Computed values

Formula	Case	Functional	Remark	Calculated band gap (counting any defect levels) [eV]
polar orthorhombic (Pca21) ZrO2 with La on 12.5% of the cation sites and compensating vacancies on 3.12% of the O sites	stress-free, one quasi-random Zr28La4O62 cell	LDA	not checked against measurements; the polar phase is strongly distorted	3.54